PBEsol run on Pd4Cu3As (#139) finished: density of states within about 0.4 eV of the Fermi level = 0.429 states/eV per atom
HSE06 run on SrScAgTe3 (P21/m) finished: theoretical band gap = 1.05 eV
r²SCAN run on W3Mo2S7Se3 (#8) finished: mean electron effective mass = 0.63 m_e
SCAN run on WMoSeTe3 (#31), atomically thin sheet, 2 layers thick finished: hole mass (harmonic mean over directions) = 0.549 m_e